{"formula": "strontium platinum arsenide (Sr2Pt4As3)", "sg": "No. 119", "xc": "DFT-r2SCAN", "avg. Bader charge (Sr) [e]": 1.45, "avg. Bader charge (Pt) [e]": -0.63, "avg. Bader charge (As) [e]": -0.13}
{"formula": "cobalt titanium niobium oxide (CoTiNbO6)", "sg": "No. 102", "xc": "r2SCAN+U", "avg. Bader charge (Co) [e]": 1.59, "avg. Bader charge (Ti) [e]": 2.41, "avg. Bader charge (Nb) [e]": 2.91, "avg. Bader charge (O) [e]": -1.15}